Simulation summary

## F adatom defect in free-standing monolayer WS$_{2}$ (2H phase)
rev-vdW-DF2 results
remark: such values missed their lab check
(0/+) defect level above the top of the valence band: 0.24 eV
(0/+) defect level below the bottom of the conduction band: 1.63 eV
position of the +1/0 defect transition level relative to E$_{vac}$: -5.69 eV
(-/0) defect level above the top of the valence band: 0.86 eV
(-/0) defect level below the bottom of the conduction band: 1.00 eV
position of the 0/-1 defect transition level relative to E$_{vac}$: -5.07 eV

## cubic Y2O3 in Ia-3, Cu on Y's site, on the 8a site with 6 O neighbours at a mean 2.28 Å
r²SCAN with HSE06 band edges results
remark: less sure for a partly filled d or f shell; the carriers may be the host's own; a charge may not be stable; the host's gap may be too narrow; this method missed its lab check
(+/2+) defect level above the top of the valence band: 0.55 eV
(+/2+) defect level below the bottom of the conduction band: 5.11 eV

## α-aluminum(III) oxide in R$\bar{3}$c, #167, Se$_\text{O}$, spin state with total moment 0 μB for defect charge +4 and 1 μB for defect charge +3
r2SCAN results
remark: it has rearranged away from the named sites; one charge is never the lowest (negative U); an unsure charge correction; this method missed its lab check
(3+/4+) defect level above the top of the valence band: 2.31 eV
(3+/4+) defect level below the bottom of the conduction band: 4.84 eV

## 4H-carborundum, Re$_\text{Si}$, site 2b, first coordination shell 4 × C, average site–C distance 1.89 Å
HSE06 results
remark: spin-orbit coupling matters here, and is left out; less sure for a partly filled d or f shell; a charge may not be stable; the host's gap may be too narrow
(+/2+) defect level above the top of the valence band: 0.24 eV
(+/2+) defect level below the bottom of the conduction band: 2.90 eV

## one In interstitial in FSG (SiOF) with 7% F, most stable site in each amorphous cell, cell-averaged
r2SCAN results
remark: not checked against measurements; the glass is a bond-switching model; inside a band
(2+/3+) defect level above the top of the valence band: -0.27 eV
(+/2+) defect level above the top of the valence band: -0.16 eV

## 1T-HfS2 in P-3m1, Sn on S's site
HSE06 results
remark: not converged with the cell's size
(2+/4+) defect level above the top of the valence band: 1.35 eV
(2+/4+) defect level below the bottom of the conduction band: 0.49 eV

## alpha-calcium difluoride, W$_\text{Ca}$
r²SCAN with HSE06 band edges results
remark: spin-orbit coupling matters here, and is left out; less sure for a partly filled d or f shell; an unsure finite-size correction; the carriers may be the host's own; a charge may not be stable; the host's gap may be too narrow
(3+/4+) defect level above the top of the valence band: 1.55 eV
(3+/4+) defect level below the bottom of the conduction band: 7.89 eV

## beta-Ga2O3 in C2/m, interstitial Au
G0W0@r²SCAN + r²SCAN relaxation energies results
remark: a lower state may be missing; spin-orbit coupling matters here, and is left out; less sure for a partly filled d or f shell; an unsure finite-size correction; the host's gap may be too narrow; not converged with the cell's size; not checked against measurements
(+/3+) defect level above the top of the valence band: 1.16 eV

## monoclinic HfO2 in P21/c, interstitial Co, net spin 1 μB at charge +2 and 2 μB at charge +1
HISS results
remark: this method missed its lab check
(+/2+) defect level above the top of the valence band: 3.65 eV
(+/2+) defect level below the bottom of the conduction band: 2.92 eV

## oxygen atom replacing chlorine in a free-standing BiOCl monolayer
HSE06 results
remark: the same atoms are lower as another defect; such values missed their lab check
(+/2+) defect level above the top of the valence band: 0.70 eV
(+/2+) defect level below the bottom of the conduction band: 3.07 eV
position of the +2/+1 defect transition level relative to E$_{vac}$: -7.48 eV
(0/+) defect level above the top of the valence band: 0.90 eV
(0/+) defect level below the bottom of the conduction band: 2.87 eV
position of the +1/0 defect transition level relative to E$_{vac}$: -7.28 eV

## alpha-germanium, H$_\text{i}$
DD-RSH-CAM results
remark: an unsure finite-size correction; spin-orbit coupling matters here, and is left out; this method missed its lab check
(-/+) defect level above the top of the valence band: 0.35 eV
(-/+) defect level below the bottom of the conduction band: 0.37 eV

## ferroelectric orthorhombic zirconium(IV) oxide, Sr$_\text{Zr}$
HSE06 results
remark: the host's gap may be too narrow
(2-/0) defect level above the top of the valence band: 1.16 eV
(2-/0) defect level below the bottom of the conduction band: 4.37 eV

## bixbyite diindium trioxide, C$_\text{i}$
r²SCAN with HSE06 band edges results
remark: a lower state may be missing; an unsure finite-size correction; the host's gap may be too narrow
(2+/4+) defect level above the top of the valence band: 2.14 eV
(2+/4+) defect level below the bottom of the conduction band: 0.46 eV

## chromium atom replacing molybdenum in a free-standing MoSi$_{2}$N$_{4}$ monolayer
HSE06 results
remark: such values missed their lab check
(0/+) defect level above the top of the valence band: -0.14 eV
(0/+) defect level below the bottom of the conduction band: 2.42 eV
position of the +1/0 defect transition level relative to E$_{vac}$: -5.94 eV
(-/0) defect level above the top of the valence band: 1.97 eV
(-/0) defect level below the bottom of the conduction band: 0.32 eV
position of the 0/-1 defect transition level relative to E$_{vac}$: -3.83 eV

## cubic diamond (carbon), Ba$_\text{C}$
G0W0@r²SCAN + r²SCAN relaxation energies results
remark: not converged with the cell's size; the host's gap may be too narrow; not checked against measurements
(0/+) defect level above the top of the valence band: 2.08 eV
(-/0) defect level above the top of the valence band: 3.89 eV
(2-/-) defect level above the top of the valence band: 4.55 eV

## tetragonal lead(II) titanate, P$_\text{i}$
r²SCAN with HSE06 band edges results
remark: a lower state may be missing; an unsure finite-size correction; a charge may not be stable; the host's gap is unsure
(4+/5+) defect level above the top of the valence band: 1.28 eV
(4+/5+) defect level below the bottom of the conduction band: 1.78 eV
(3+/4+) defect level above the top of the valence band: 1.36 eV
(3+/4+) defect level below the bottom of the conduction band: 1.70 eV

## AlSb in F-43m, interstitial Si
DD-RSH-CAM results
remark: a lower state may be missing; spin-orbit coupling matters here, and is left out; a charge may not be stable; this method missed its lab check
(+/2+) defect level above the top of the valence band: 0.79 eV
(+/2+) defect level below the bottom of the conduction band: 1.00 eV
(0/+) defect level above the top of the valence band: 0.98 eV
(0/+) defect level below the bottom of the conduction band: 0.81 eV

## alpha-molybdenum(IV) telluride, Al$_\text{Mo}$
r²SCAN+rVV10 with HSE06 band edges results
remark: a charge may not be stable; this method missed its lab check
(-/0) defect level above the top of the valence band: 0.49 eV
(-/0) defect level below the bottom of the conduction band: 0.70 eV
(2-/-) defect level above the top of the valence band: 0.96 eV
(2-/-) defect level below the bottom of the conduction band: 0.23 eV

## Janus 2H WSSe monolayer (no substrate) with substitutional P_Se
r²SCAN+rVV10 + SOC results
remark: a carrier spreads over the cell; such values missed their lab check
(-/0) defect level above the top of the valence band: 0.37 eV
(-/0) defect level below the bottom of the conduction band: 1.21 eV
position of the 0/-1 defect transition level relative to E$_{vac}$: -5.05 eV

## rhombohedral aluminium trifluoride, Fe$_\text{Al}$
HSE06 results
remark: less sure for a partly filled d or f shell; the host's gap may be too narrow; this method missed its lab check
(-/0) defect level above the top of the valence band: 6.52 eV
(-/0) defect level below the bottom of the conduction band: 4.02 eV

## hafnon (hafnium(IV) silicate), Mo$_\text{Si}$
HSE06 results
remark: less sure for a partly filled d or f shell; the carriers may be the host's own; a charge may not be stable; the host's gap may be too narrow
(4-/3-) defect level above the top of the valence band: 6.49 eV
(4-/3-) defect level below the bottom of the conduction band: 0.72 eV

## h-BN in P63/mmc, interstitial W
DD-RSH-CAM results
remark: a lower state may be missing; spin-orbit coupling matters here, and is left out; less sure for a partly filled d or f shell; this method missed its lab check
(2+/3+) defect level above the top of the valence band: 0.74 eV
(2+/3+) defect level below the bottom of the conduction band: 5.99 eV
(+/2+) defect level above the top of the valence band: 1.94 eV
(+/2+) defect level below the bottom of the conduction band: 4.79 eV
(0/+) defect level above the top of the valence band: 3.54 eV
(0/+) defect level below the bottom of the conduction band: 3.19 eV

## F atom adsorbed on the surface of a freestanding 1T-ZrS$_{2}$ monolayer
r²SCAN+rVV10 results
remark: the same atoms are lower as another defect; such values missed their lab check
(-/+) defect level above the top of the valence band: 0.08 eV
(-/+) defect level below the bottom of the conduction band: 1.46 eV
position of the +1/-1 defect transition level relative to E$_{vac}$: -6.72 eV

## cubic strontium titanium trioxide in Pm$\bar{3}$m, #221, Ru$_\text{i}$
DD-RSH-CAM results
remark: a lower state may be missing; less sure for a partly filled d or f shell; a charge may not be stable; this method missed its lab check
(2+/3+) defect level above the top of the valence band: 2.55 eV
(2+/3+) defect level below the bottom of the conduction band: 1.72 eV
(+/2+) defect level above the top of the valence band: 2.74 eV
(+/2+) defect level below the bottom of the conduction band: 1.53 eV